First-principles data

When the B-Mg pair (B_C–Mg_C) in cubic diamond (C) (C3v-symmetric defect, net charge -1) is calculated with RPBE at r²SCAN's lattice, the average distance between the defect B atom and 3 neighboring C atoms is 1.515 Å.
When the C54-TiSi2(111) surface step SiH3N(CH3)2(a) → SiH2N(CH3)2(a) + H(a) (Si-terminated, 4.4 CH3CH(CH3)O/nm² preadsorbed) (supercell area of 1.36 nm²) is calculated with optB88-vdW//rev-vdW-DF2 (remark: the same calculation in rev-vdW-DF2 missed its lab check on clean surfaces' barriers; the layer has a lower arrangement that the search missed; the surface itself rearranges; counts from the reactant's rearranged layer; the top may be too high, as its layer is in a higher form than the reactant's; the search may have missed a lower arrangement of the layer), the ETS relative to the gas-phase reactant is 1.28 eV.
We ran rev-vdW-DF2 on CH3CH2O adsorbed on the Mo(110) surface with 2.3 preadsorbed EtCp ligands per nm² (supercell area of 1.75 nm²) and found that its minimum adsorbate–surface O–Mo distance is 2.16 Å, its intra-adsorbate C–H bond length is 1.10 Å, its intra-adsorbate C–C bond length is 1.51 Å and its intra-adsorbate C–O bond length is 1.45 Å.
We ran ωB97M-V//ωB97X-D3(BJ) on gaseous TaCl4(hfac) (name: tetrachloro(hexafluoroacetylacetonato)tantalum) (remark: not checked against measurements) and found that its ionisation energy (vertical) is 10.45 eV, its adiabatic ionisation energy is 9.83 eV, its vertical first electron affinity is 2.75 eV, its adiabatic EA is 3.37 eV and its vertical photodetachment energy of the anion is 3.97 eV.
We ran transition-state theory on r²SCAN+rVV10 on the reaction In-O + H2 → In-H + H-O of one molecule with one In-O bond in amorphous InGaZnO4 (at one 2.19 Å bond picked as typical, with the attacked In bonded to 6 O, and the leaving O to 4 In at angles of 108°, 112° and 139° to the bond) (remark: not checked against measurements; a learned potential made the glass; other bonds change too; may be several orders of magnitude too high; the search is unsure in glasses with a metal; reducing the cations instead may be far more favourable; no tunnelling or back reaction) and found that its intrinsic rate constant at 25 °C with the molecule in place at the bond (log10 of the value in s⁻¹) is -1.5 and its log10 of the reaction rate per bond in s⁻¹ at 25 °C, in equilibrium with the gas at 1 bar is -20.8.
We ran PBEsol on HSE06 geometries on Cr incorporated on the Ti sublattice (Cr_Ti) in tetragonal O3SrTi (space group I4/mcm) (charge 0, spin 1, about C1 symmetry, nucleus: O with 1 Ti at 1.89 Å, 1 Cr at 2.01 Å and 2 Sr at 2.65 to 2.67 Å, 2.01 Å from the atom with the most spin) (remark: some of the distortion may be the host's own) and found that its ¹⁷O isotropic hyperfine coupling constant is 1.72 MHz, its anisotropic part b of the ¹⁷O hyperfine interaction (A∥ = a_iso + 2b) is -1.23 MHz, its ¹⁷O quadrupole coupling constant is -1.81 MHz and its spin density integrated over the atom's Voronoi cell is 0.004 electrons.
When Hf(NH2)I3 adsorbed on the Hf/N-terminated HfN(100) surface is calculated with rev-vdW-DF2, the q_ads (Bader) is -0.81 e, the Δφ on adsorption at 1.03 nm² per adsorbate is 0.61 eV and the highest unscaled harmonic adsorbate frequency ω_max is 3407 cm^-1.
We ran r2SCAN meta-GGA on an O atom (bonded to 2 Ga and 1 Zn; 2.79 Å from the defect) at interstitial H (charge -1; as a hydroxyl; nearest metals Zn at 2.5 Å, Ga at 2.5 Å, Zn at 2.5 Å, Ga at 2.7 Å and Zn at 3.0 Å) in amorphous oxide with a metal composition of In:Ga:Zn = 1:3:6 (remark: not checked against measurements; a learned potential made the glass; metals trap two of the electrons, and in HSE06 such forms are almost never as stable as charge +1; includes a lasting rearrangement of the glass; without the cell's charged background, about 0.2 eV higher per unit of positive charge; with the core hole its sign may differ) and found that its O 1s XPS binding energy shift (initial-state approximation) referenced to the mean of all O sites in the defect-free film is -0.33 eV and its ΔEB(O 1s, initial state) with respect to the same site in the defect-free cell is -0.26 eV.
We ran HSE06 hybrid DFT on Zr incorporated on the Al sublattice (Zr_Al) in ordered AlSb0.125As0.875 (space group F-43m) (ordered alloy, 16e site, 4 As neighbours at a mean 2.48 Å) and found that its dNN(Zr–As) at q = +1 is 2.61 Å, its displacement of Zr from the lattice site in charge state +1 is 0.07 Å, its dNN(Zr–As) at q = 0 is 2.63 Å and its displacement of Zr from the lattice site in charge state 0 is 0.03 Å.
When Ru diffusion along the Σ5 (210)[001] symmetric tilt grain boundary in fcc Rh is calculated with RPBE (remark: the same calculation in r2SCAN missed its lab check), the Ru–V pair migration energy along [1-20] (Rh sites) is 1.32 eV, the migration energy of the Ru interstitial or interstitialcy along [001] is 0.89 eV and the migration energy of the Ru interstitial or interstitialcy along [1-20] is 1.07 eV.
When the Ca-Ge pair (Ca_Ga–Ge_Ga) in β-Ga2O3 (space group C2/m) (minimum-energy configuration at every charge state) is calculated with HSEsol (remark: not checked against measurements), the relaxation volume in charge state 0 is 10.8 Å³, the slope of the defect formation energy versus biaxial strain in the (001) plane (tensile positive) for charge state 0 is -206 meV/% and the slope of defect formation energy vs. axial tensile strain, uniaxial stress in the [100] direction, q = 0 is -45 meV/%.
When Zn2SnO4 (P4122) with Zr on 25% of the Sn sites (3.1×10²¹ cm⁻³) (periodic array of neutral dopants, at the undoped r2SCAN lattice, no spin-orbit coupling) is calculated with HSE06 on r²SCAN geometries (remark: not checked against measurements), the mean position above Ev of the Zr d level in the conduction band is 6.60 eV, the conduction-band Zr d-level bottom (VBM set to zero) is 5.97 eV, the E_top − E_VBM for the Zr d level in the conduction band is 7.13 eV, the electron occupancy of the resonant Zr d level in the CB is 0.0 % and the Zr character of the Zr d level in the conduction band is 62 %.
When Mn on Hf's site in HfZrO4 (space group Pc) (polar orthorhombic phase, Hf and Zr in alternate (001) planes, charge -2, spin 5/2, about C1 symmetry, nucleus: O with 2 Zr at 1.97 to 2.07 Å and 1 Mn at 2.21 Å, 2.21 Å from the atom with the most spin, mean of 2 alike) is calculated with PBEsol on HSE06 geometries, the ¹⁷O isotropic hyperfine coupling constant is -7.30 MHz, the anisotropic part b of the ¹⁷O hyperfine interaction (A∥ = a_iso + 2b) is -1.13 MHz and the spin density integrated over the atom's Voronoi cell is 0.052 electrons.
When the removal of one surface atom as GeCl2(g) on H-terminated Ge(110) (one H per top Ge atom) with 4.4 HCl per nm² adsorbed (1.36 nm² supercell) is calculated with r²SCAN+rVV10 (remark: not checked against measurements; a rebuilt layer, which a real surface needn't reach; an upper bound), the minimum removal energy over the sites sampled, any ligands coming from the surface is 1.10 eV.
When the Ca-Cl pair (Ca_Zr–Cl_O) in monoclinic O2Zr (charge 0, spin 1/2, on the O site with 3 Zr at a mean 2.09 Å, about C1 symmetry, nucleus: Zr with 7 O at 2.05 to 2.25 Å, 4.5 Å from the atom with the most spin) is calculated with HSE06 hybrid DFT (remark: this charge is never the stable one; the isotropic part is numerically unsure by about 3 MHz; the isotropic part lacks core polarization), the smallest-magnitude principal value of the ⁹¹Zr hyperfine tensor is -4.37 MHz, the intermediate-magnitude principal value of the ⁹¹Zr hyperfine tensor is -4.44 MHz and the zirconium-91 principal hyperfine coupling (largest in magnitude) is -9.26 MHz.
We ran HSE06 hybrid DFT on the N-Zn pair (N_O–Zn_Al) in sapphire (Al2O3) (minimum-energy configuration at every charge state) (remark: the pair may not be bound; the supercell may bias an open shell's anisotropy; its two charges lie on unlike sites or axes; not checked against measurements) and found that its (-1/-2) charge transition level above the VBM at -1.5% hydrostatic volume change is 3.829 eV, its (-1/-2) charge transition level above the VBM at +1.5% hydrostatic volume change is 3.714 eV, its defect level E(-1/-2) − Ev, (001) biaxial strain of -2% is 3.841 eV, its defect level E(-1/-2) − Ev, (001) biaxial strain of +2% is 3.501 eV, its thermodynamic transition level (-1/-2) relative to the valence band maximum, uniaxial stress along [100] giving -1% strain, energetically preferred orientation is 3.775 eV and its thermodynamic transition level (-1/-2) relative to the valence band maximum, uniaxial stress along [100] giving +1% strain, energetically preferred orientation is 3.715 eV.